First-principles data

Calculations on the first intermediate in the aqueous cleavage of the W-O bond of WO2(OH)-OWO2OH (a cluster model of WO3) by HCl (3 further explicit waters, etchant at 1 mol/L, its parts already together, a path on which the metal first binds the new group; at this point: with the bond whole and a new group other than water on the metal) with ωB97M-V/SMD//B3LYP-D4 yield a W-O Wiberg bond order (bond to the leaving group) of 0.64, an intrinsic atomic orbital charge on the central W of 1.94 e, an intrinsic atomic orbital charge on the leaving O of -0.80 e and a W-Cl Wiberg bond order (new bond) of 0.65.